low-density a-InGaZnO4 (ρ = 4.75 g/cm³), O atom (bonded to 2 In, 1 Ga and 1 Zn at 2.03 to 2.21 Å), defect-free, melt-quenched sample 1 by LAK on r2SCAN geometries (remark: such values missed their lab check; a learned potential made the glass) → C_Q(¹⁷O) -1.33 MHz